Simulation summary

bare Rh(111), surface Rh atom (bonded to 9 Rh, and to O of the adsorbate; 0.1 Å above the adsorbate-free surface's top heavy atom; one of 3 alike) beside intact adsorbed O3, coverage 1.01 per nm² / r2SCAN ΔSCF on r2SCAN+rVV10 geometries (remark: at best metastable, as a reacted form is lower) / Rh 3d5/2 binding energy (referenced to the Fermi level, calibrated to one measured line): 307.29 eV / ΔBE(Rh 3d5/2) vs. the substrate peak: 0.07 eV / initial-state part of BE(Rh 3d5/2) − BE(substrate Rh 3d5/2): -0.06 eV / final-state contribution to the Rh 3d5/2 core-level shift relative to the substrate peak: 0.13 eV
non-crystalline Al2O3 with 7.2 surface OH groups per square nanometer, reaction [C5H7O2]* + AlMe2(OiPr) → Me* + [C5H7O2]AlMe(OiPr)* (AlMe2(OiPr) = isopropoxodimethylaluminium) at a full inhibitor layer of acetylacetone (enol) (bound by Hacac + OH* → C5H7O2* + H2O; 3.6 per nm²), 1.11 nm² cell / r2SCAN+rVV10 (remark: not checked against measurements; a product has no bond to the surface, and might desorb; one patch of a glass that a learned potential made; the slab has a lower form) / reaction energy before product desorption, relative to the separated reactants: -2.33 eV
bare RuAl(110), surface Ru atom (bonded to 6 Al and 4 Ru, and to 2 C and Co of the adsorbate; 0.2 Å above the adsorbate-free surface's top heavy atom) beside intact adsorbed dicobalt hexacarbonyl tert-butylacetylene, coverage 1.00 per nm² / r2SCAN ΔSCF on r2SCAN+rVV10 geometries (remark: its lab check passed, but had no case like this; its calibration, in a metal, may not carry over; at best metastable, as a reacted form is lower) / Ru 3d5/2 binding energy (referenced to the Fermi level, calibrated to one measured line): 279.32 eV
Cl atom transfer from adsorbed SiClF to the Si-terminated Mo5Si3(110) surface, leaving SiF* / rev-vdW-DF2 (remark: not checked against measurements) / reaction energy relative to isolated adsorbed species, without coadsorbate interactions: -0.25 eV
MoOBr3* dissociation to MoOBr2* and Br* on Mo/Si-terminated t-MoSi2(110) / harmonic transition-state theory on r2SCAN+rVV10//rev-vdW-DF2 (remark: the same calculation in rev-vdW-DF2 missed its lab check on barriers) / log10 k_fwd (s⁻¹) at 200 °C: 10.9 / log10 k_fwd (s⁻¹) at 300 °C: 11.2 / log10 k_fwd (s⁻¹) at 400 °C: 11.5 / common logarithm of the rate constant of the back reaction in s⁻¹ per site, at 300 °C and unit coverages: 11.9
initially bare monoclinic ZrO2(-111), after adsorbing 3.0 HCl per nm², reaction HCl(g) → HCl(surface, split or whole), 1.33 nm² cell / HSE06//r2SCAN+rVV10 (remark: not checked against measurements) / avg. reaction energy, zero to current coverage: -1.60 eV / incremental reaction energy, averaged from 1.5 per nm² up to this coverage: -1.44 eV
reaction Al(N(CH3)2)* + H* → Al* + HN(CH3)2* on Al-terminated Al3Ta(110) / harmonic transition-state theory on RPBE//rev-vdW-DF2 / common logarithm of the rate constant of the back reaction in s⁻¹ per site, at 300 °C and unit coverages: 1.5
p(2×2) asymmetric-dimer structure of clean Ge(100), reaction GeCl4 → GeCl3* + Cl*, 1.28 nm² cell, gas at 10 Pa / transition-state theory on optB88-vdW//r2SCAN+rVV10 (remark: r2SCAN+rVV10 missed its lab check on sticking probabilities; a lower path may exist) / Arrhenius activation energy E_a with the adsorbed state as initial state, T = 250 °C: 0.23 eV / log10 of the forward rate constant from the adsorbed state (s⁻¹) at 250 °C: 10.0 / log k_b (base 10, backward reaction, s⁻¹) at 250 °C: -8.5 / log10 of the reactive sticking coefficient at 250 °C: -1.4
5-layer stack of WS2 in AbA BcB CbC BcB CbC stacking, sites lettered from the bottom, anions in capitals / rev-vdW-DF2 (remark: not checked against measurements) / vertical distance between the adjacent surface atomic planes of layers 1 and 2, counted from the bottom: 3.051 Å / vertical distance between the adjacent surface atomic planes of layers 2 and 3, counted from the bottom: 3.055 Å / vertical distance between the adjacent surface atomic planes of layers 3 and 4, counted from the bottom: 3.055 Å / vertical distance between the adjacent surface atomic planes of layers 4 and 5, counted from the bottom: 3.056 Å
negative-ion formation pathway Sr(OH) + e⁻ → OH⁻ + Sr in the gas phase / r2SCAN-D4//ωB97X-D3(BJ) (remark: not checked against measurements) / 0 K thermochemical threshold energy: 2.71 eV
InGaZnO4 (space group P2/m), Li on Zn's site next to a vacancy of In, with its cations ordered, on the In site with 6 O neighbours at a mean 2.19 Å, net spin 3 μB at charge +1 and 2 μB at charge 0 / HISS (remark: the same atoms are lower as another defect; this method missed its lab check) / transition level ε(+1/0) measured from the VBM: 0.92 eV / transition level ε(+1/0) measured down from the CBM: 3.12 eV
pristine Cu(111), N atom (bonded to H and 2 C, and to Cu of the surface) of intact adsorbed HNMe2, coverage 1.14 per nm² / PBEsol ΔSCF on r2SCAN+rVV10 geometries (remark: not checked against measurements) / core-level N 1s binding-energy shift (relative to N bonded to H and 2 C in gaseous HNMe2, after adding the adsorbate-free surface's work function): -0.16 eV
As dangling-bond centre with one As, one Ga and one In neighbour near the interface of Al2O3 and As-terminated In0.5Ga0.5As(001), 1.4 Å into the In0.5Ga0.5As from interface 2, the lower As-terminated (001) face of In0.5Ga0.5As against Al2O3, total charge +1, reaction: As-H + H on an anion → bare As + H2 / HISS (remark: one path at one site in one model; the bonds that change differ from those named; more than one step, with one saddle converged; not checked against measurements) / energy barrier from the initial state to the transition state: 1.21 eV
the gas-phase dissociative ionization e⁻ + Hf(SH)3 → Hf(SH)2⁺ + SH + 2 e⁻ / r2SCAN-D4//ωB97X-D3(BJ) (remark: not checked against measurements) / 0 K thermochemical threshold energy: 11.00 eV
wurtzite Zn0.67Mg0.33O with 2.08% of the anions replaced by Se, stress-free, one quasi-random Zn32Mg16O47Se cell / r2SCAN+rVV10 / (Z*_11 + Z*_22)/2 of Se, mean, with axis 3 along c: -1.29 e / mean Z*_∥(Se), parallel to c: -1.46 e
splitting of chemisorbed CH3CHCH2 into adsorbed CH3CCH2 and a hydrogen adatom on Al-terminated θ-CuAl2(001) / rev-vdW-DF2 (remark: not checked against measurements) / reaction energy relative to isolated adsorbed species, without coadsorbate interactions: 0.14 eV
amorphous oxide with a metal composition of In:Ga:Zn = 1:2:1, O atom (bonded to 3 In and 1 Zn; 3.80 Å from the defect) at an O vacancy (charge +2; the missing O was bonded to 1 In, 1 Ga and 1 Zn; nearest metals Zn at 2.1 Å, Ga at 2.7 Å, In at 2.9 Å, Zn at 3.4 Å and Ga at 3.5 Å) / DFT (r2SCAN) (remark: not checked against measurements; a learned potential made the glass; includes a lasting rearrangement of the glass; without the cell's charged background, about 0.2 eV higher per unit of positive charge; with the core hole its sign may differ) / O 1s binding energy shift without final-state effects, relative to the O average in the defect-free film: 0.39 eV / defect-induced initial-state shift in the O 1s binding energy of the same atom: 0.12 eV
amorphous oxide with a metal composition of In:Ga:Zn = 2:1:3, In atom (neighbours O at 2.09, 2.20, 2.24, 2.27 and 2.31 Å; nearest metal Zn at 2.96 Å; 1.83 Å from the defect) at an O vacancy holding one H (charge 0; as H on metal; the missing O was bonded to 2 In, 1 Ga and 1 Zn; nearest metals In at 1.7 Å, In at 1.8 Å, Ga at 2.5 Å, Zn at 2.6 Å and Zn at 3.2 Å) / LAK on r2SCAN geometries (remark: not checked against measurements; a learned potential made the glass; the isotropic part lacks core polarization; this form is never the stable one in HSE06) / isotropic ¹¹⁵In HFCC: 1386 MHz / principal value of A(¹¹⁵In) with the smallest magnitude: 1317 MHz / principal hyperfine parameter A_ii of ¹¹⁵In (second largest in magnitude): 1321 MHz / ¹¹⁵In A-tensor principal value (largest by absolute value): 1519 MHz
gaseous MoO2(acac)⁻, triplet, anion of: (acetylacetonato)dioxomolybdenum / B2GP-PLYP-D3(BJ)//ωB97X-D3(BJ) (remark: the singlet is spin-contaminated, so the true gap is probably about twice this; a ground state's spin is unsure) / ΔE(triplet → singlet) excluding zero-point energy: 0.03 eV
monoclinic P21/c Hf0.5Zr0.5O2 with 6.25% cation-site Al doping and 1.56% of O sites vacant for charge compensation, clamped to the polar phase's (001) plane at +2% biaxial strain, in its own lowest orientation, one quasi-random Hf15Zr15Al2O63 cell / HSE06 on r2SCAN+rVV10 geometries (remark: not checked against measurements) / energy above the polar Pca2_1 film: -88.3 meV per formula unit
dimer-reconstructed Si(100)-(2×1) surface with each dimer atom capped by one H, etch step (*Si)2(*SiH)SiH + H(g) → (*Si)2SiH2 + *SiH• (H• breaking the Si-Si dimer bond), 1.18 nm² cell / r2SCAN+rVV10 / new Si–H bond length in the product: 1.50 Å
gas-phase reaction V(OEt)4 → V(OEt)3 + OEt / r2SCAN-D4//PBE0-D3(BJ) (remark: not checked against measurements) / bond dissociation enthalpy (BDE) at 298 K: 359.3 kJ mol⁻¹
interstitial H in amorphous In-Zn-O with an In/Zn atomic ratio of 1/5, mean over samples / HISS (remark: a learned potential made the glass; not checked against measurements) / conduction band minimum minus the (+1/-1) transition level from the lowest formation energy over sites in each charge state (only the hydride included for -1): -0.55 eV
CHCNC(ads) → CHC(ads) + CN(ads) on mixed-terminated (Al/Ir) IrAl(110) / rev-vdW-DF2 (remark: this method missed its lab check) / E_TS − E_IS, with the adsorbed reactant as initial state: 0.30 eV
non-crystalline HfO2 with 6.7 surface OH groups per square nanometer, reaction O-H* + Hf(MeCp)2Me(OMe) → O-Hf(MeCp)2(OMe)* + CH4 (Hf(MeCp)2Me(OMe) = methoxo(methyl)bis(methylcyclopentadienyl)hafnium) at a full inhibitor layer of acetylacetone (enol) (bound by Hacac + OH* → C5H7O2* + H2O; 3.3 per nm²), 1.19 nm² cell / optB88-vdW//r2SCAN+rVV10 (remark: not checked against measurements; a surface atom is drawn up, over an unknown barrier; one patch of a glass that a learned potential made) / reaction energy before product desorption, relative to the separated reactants: -0.35 eV
Al2Zn2La (space group I4/mmm, No. 139), r2SCAN structure / PBEsol + Boltzmann transport with a constant relaxation time (remark: the same calculation in r2SCAN missed its lab check on Hall coefficients for a constant mean free path; a component's sign depends on the scattering that is assumed) / ordinary R_H at 295 K (H ∥ a, low-field limit, negative if electron-like): 4.58 ×10⁻¹⁰ m³/C / low-field ordinary Hall coefficient R_H at 295 K for B ∥ c: -0.231 ×10⁻¹⁰ m³/C / direction-averaged initial slope dρ_H/dB of the ordinary Hall resistivity at 295 K (negative if electron-like): 2.98 ×10⁻¹⁰ m³/C
gaseous IMe, name: 1,3-dimethylimidazol-2-ylidene / binary-encounter-Bethe (BEB) theory on Hartree-Fock orbitals with an ωB97M-V threshold (remark: not checked against measurements) / total EI cross section (70 eV): 15.1 Å² / total EI cross section (100 eV): 14.8 Å² / total EI cross section (200 eV): 11.9 Å² / total EI cross section (500 eV): 7.03 Å² / total EI cross section (1000 eV): 4.28 Å²
gaseous MnO(OH)2, name: dihydroxooxomanganese / r2SCAN-D4//ωB97X-D3(BJ) (remark: not checked against measurements; a ground state's spin is unsure) / first adiabatic ionization energy: 9.34 eV
SiHCl2(a) → SiHCl(a) + Cl(a) step on the C49-TiSi2(021) slab terminated by Si (bulk cell with a < c < b) / optB88-vdW//rev-vdW-DF2 (remark: not checked against measurements) / reaction energy relative to isolated adsorbed species, without coadsorbate interactions: -0.40 eV
Si dangling bond (backed by one Ge, one O and one Si) near the interface of HfO2/SiO2 on Si0.5Ge0.5(001) strained to Si, 0.4 Å into the Si0.5Ge0.5 from interface 4, the lower (001) face of Si0.5Ge0.5 against SiO2, total charge +1, reaction: Si-H + H on an anion → bare Si + H2 / HISS (remark: one path at one site in one model; the same calculation in HSE06 missed its lab check) / E_TS − E_FS: 0.78 eV
indium gallium oxide (amorphous, 3 In per 1 Ga), Ga atom (bonded to 4 O; 4.00 Å from the defect) at an O vacancy (charge +2; the missing O was bonded to 4 In; nearest metals In at 2.4 Å, In at 2.5 Å, In at 2.6 Å, In at 3.1 Å and In at 3.2 Å) / DFT (r2SCAN) (remark: such values missed their lab check; a learned potential made the glass; includes a lasting rearrangement of the glass) / ⁷¹Ga quadrupolar coupling constant C_Q: -13.1 MHz / quadrupolar asymmetry parameter η_Q: 0.51
tungsten (space group Im-3m, No. 229), suspended (100)-oriented film, 3.01 nm in thickness,, 19 atomic layers / PBEsol on rescaled r2SCAN geometries (remark: this method missed its lab check on elements' work functions) / work function Φ: 4.20 eV